First-principles data

Co3PtPd2(100) slab [C2/m], 5.5 Å film
functional: HSE06
remark: doubtful: the cells may be in different spin or electronic states, so their differences needn't come from the stated change
work function Φ: 4.5 eV

Ti5Zn4Al(110) slab [P4/mmm], 4.0 Å film
functional: r2SCAN
work function Φ: 3.9 eV

Y8FeGa2 [C2/m], (110) surface, 14.3 Å film
functional: SG4
work function Φ: 3.1 eV

ScPtPdIn [F-43m], (110) surface, 6.9 Å film
functional: HISS+SOC
work function Φ: 4.3 eV

La2AsSe [P4/mmm], (110) surface, 12.1 Å film
functional: r2SCAN
remark: doubtful
work function Φ: 2.6 eV

ScHfAu4(110) slab [P4/mmm], 5.0 Å film
functional: r2SCAN+D3(BJ)
work function Φ: 4.4 eV

PdAuAl4(101) slab [P4/mmm], 13.7 Å film
functional: r2SCAN
work function Φ: 4.4 eV

AgAl6 [R-3m], (11-20) surface, 5.7 Å film
functional: r2SCAN
work function Φ: 4.2 eV

Ti3MoCu2(101) slab [P4/mmm], 11.8 Å film
functional: HSE06
work function Φ: 3.9 eV

Cs2TaI6(111) slab [Fm-3m], 19.7 Å film
functional: optPBE-vdW
work function Φ: 4.0 eV

MgTi2Pt2 [P4/mbm], (101) surface, 9.6 Å film
functional: HSE12s
work function Φ: 3.7 eV

Sc5AsSe4 [Immm], (100) surface, 5.7 Å film
functional: PBEsol
work function Φ: 3.3 eV

Ti4WMn5(110) slab [P4/mmm], 8.3 Å film
functional: r2SCAN
remark: doubtful
work function Φ: 4.7 eV

Zr2AgAl2(100) slab [P4/mbm], 9.9 Å film
functional: HISS
work function Φ: 3.8 eV

CoGa2 [Fddd], (010) surface, 4.3 Å film
functional: r2SCAN
work function Φ: 4.6 eV

ZrMnPt2(100) slab [I-4m2], 5.9 Å film
functional: HSE06
work function Φ: 4.4 eV

RuRh5Al6 [Immm], (001) surface, 12.6 Å film
functional: r2SCAN
work function Φ: 4.8 eV

WMoS2Se2, Cl substituting for S (next to 2 Mo and 1 W) in a sheet, 1 in 12
functional: r2SCAN+rVV10
remark: doubtful
work function Φ: 3.7 eV

Hf2Nb3C2N3(100) slab [C2/m], 9.2 Å film
functional: PBEsol
work function Φ: 4.5 eV

PtZnIn [F-43m], (110) surface, 6.5 Å film
functional: HSE06
work function Φ: 4.2 eV

Ba2Cu4Zn5 [C2/m], (001) surface, 6.2 Å film
functional: GAM
work function Φ: 2.9 eV

Ba2Ca3Ag2 [C2/m], (110) surface, 8.4 Å film
functional: r2SCAN+SOC
work function Φ: 2.5 eV

V11Mo(001) slab [Immm], 12.6 Å film
functional: r2SCAN
work function Φ: 4.9 eV

GeGaSbSe, Al substituting for Ge in a sheet, 1 in 9
functional: r2SCAN+D3(BJ)-ATM
remark: doubtful
work function Φ: 5.1 eV